Calculations on La5LuBi2O6 (Cm) with MACE-MPA-0 (machine-learned potential) yield a transverse speed of sound in a polycrystal of 1.834 km/s and an elastic Debye temperature of 217.1 K.
Calculations on MgZn5O6 (P31m) with rigid-ion Morse (force field) yield a transverse speed of sound in a polycrystal of 2.664 km/s and an elastic Debye temperature of 394.5 K.
With DFT-PBEsol, we obtain for BeZnCd2Se4 (P-42m) a transverse speed of sound in a polycrystal of 2.089 km/s and an elastic Debye temperature of 243.5 K.
With DFT-PBEsol, we obtain for NaAg3Cl2I2 (C2) a transverse speed of sound in a polycrystal of 0.814 km/s and an elastic Debye temperature of 88.29 K.